Compound, Symmetry, Case, Theory, Remark, Result
gaseous SiPh, -, name: phenylsilicon, binary-encounter-Bethe (BEB) theory on G0W0 levels//ωB97X-D3(BJ), not checked against measurements, total electron ionization cross section at 8 eV 0.244 Å²; total electron ionization cross section at 10 eV 0.949 Å²; total electron ionization cross section at 12 eV 2.33 Å²; total electron ionization cross section at 15 eV 4.59 Å²; total electron ionization cross section at 20 eV 8.53 Å²; total electron ionization cross section at 30 eV 13.9 Å²
wurtzite aluminium nitride, No. 186, "Au_{Al} defect, charge -1, spin 1/2, about C3v symmetry, nucleus: Al with 4 N at 1.84 to 1.91 Å, 3.09 Å from the atom with the most spin, mean of 3 alike", HSE06, -, aluminum-27 nuclear quadrupole coupling eQV_zz/h -3.10 MHz; ηQ 0.70; Voronoi spin population of the atom 0.004 electrons; d-orbital spin population in the atom's PAW sphere 0.002 electrons
monoclinic hafnium(IV) oxide, No. 14, "Y_{Hf}–V_{O} pair, on O bonded to 3 Hf at 2.08 Å on average, magnetization 0 μB per cell at charge -1 and 1 μB per cell at charge -2", HSE06 + one-dimensional multiphonon theory, "the pair isn't bound at some charges; such values missed their lab check badly, and real capture can be far faster", "direct MPE electron capture cross section at 300 K (initial charge -1) 1e-18 cm²; direct MPE electron capture cross section at 150 K (initial charge -1) 3.3e-20 cm²; direct MPE electron capture cross section at 450 K (initial charge -1) 5.5e-18 cm²; nonradiative electron capture coefficient at 300 K, direct multiphonon emission, for a center initially in charge state -1 9.6e-12 cm³/s; Eσ for electron capture near 300 K, initial charge state q = -1 0.12 eV"
MoO(CH3)Cl3···In(CH3)2Cl product complex formed by gas-phase ligand exchange between MoOCl4 and In(CH3)3, -, total electron spin 0, ωB97X-D3(BJ), -, distance between the Mo and Cl atoms whose bond is broken in the reaction 2.65 Å; MBO(Mo–Cl) for the bond broken during the reaction 0.55; distance between the In and C atoms whose bond is broken in the reaction 3.88 Å; MBO(In–C) for the bond broken during the reaction 0.00; separation of the molybdenum and carbon atoms between which the reaction forms a bond 2.12 Å; Mayer bond order of the Mo–C bond formed in the reaction 1.10